Computed values

formula; case; functional; remark; result
shorted capacitor of wurtzite Al0.67Sc0.33N (0001) on Mo(110) and under Ru(0001); 8 cation planes thick, ordered alloy with zigzag chains of the rarer cation, bcc Mo and hcp Ru strained to fit the film, abrupt single-domain model, polarized toward the top interface; PBEsol on r2SCAN+rVV10 geometries; not checked against measurements; out-of-plane electric field in the film (negative when opposite to the polarization) 2.9 MV/cm
clean Ta(110); "surface Ta atom (bonded to H and 10 Ta; level with the adsorbate-free surface's top heavy atom; one of 2 alike) beside the adsorbed product of the step Et* → CH2=CH2* + H* (earlier: Et is adsorbed alone), coverage 0.81 per nm²"; PBEsol ΔSCF on r2SCAN+rVV10 geometries; the product may have lower forms; "Ta 4f7/2 binding energy (referenced to the Fermi level, calibrated to one measured line) 21.87 eV; Ta 4f7/2 CLS relative to the substrate component 0.31 eV"